DFT results

C2 Cr1 Hf1 N2 Ti2 (Cm), SL with (m, n) = (4, 4)
functional: r2SCAN meta-GGA
remark: doubtful: it includes the strain energy of another functional's geometry
formation energy per atom: -1.2 eV atom⁻¹

ZnCdGa2O5 (R3m), 1 + 1 superlattice
functional: r2SCAN meta-GGA
formation energy per atom: -1.7 eV atom⁻¹

TaIrRhZn (I-4m2)
functional: r2SCAN meta-GGA
formation energy per atom: -0.7 eV atom⁻¹

TiRhCu2Ni2 (P-4m2), 2 + 2 superlattice
functional: DFT (PBEsol)
formation energy per atom: -0.2 eV atom⁻¹

Ir1 Mg2 Ru1 Zn2 (Cm), SL with (m, n) = (2, 2)
functional: PET-OMat-S (machine-learned potential)
formation energy per atom: -0.1 eV atom⁻¹

Co1 Fe4 Ir7 (Cmmm)
functional: BEEF-vdW
remark: not the ground state; doubtful: it includes the strain energy of another functional's geometry
formation energy per atom: 0.0 eV atom⁻¹

Cl1 H2 I3 Lu2 (P3m1)
functional: rVV10
formation energy per atom: -1.5 eV atom⁻¹

Al1 Ba2 Ga1 H2 Sn2 (P3m1), SL with (m, n) = (2, 2)
functional: DFT (PBEsol)
formation energy per atom: -0.5 eV atom⁻¹